Calculated properties

When Rb4SnP2 [R-3m] is calculated with GGA-PBEsol, the stiffness matrix element C33 is 13.90 GPa, the stiffness matrix element C44 is 5.57 GPa, the Hill-averaged Poisson ratio is 0.281, the longitudinal wave velocity of the polycrystalline aggregate is 2.518 km s⁻¹, the S-wave velocity of the polycrystalline material is 1.390 km s⁻¹ and the elastic-constant Debye temperature TD is 134.4 K.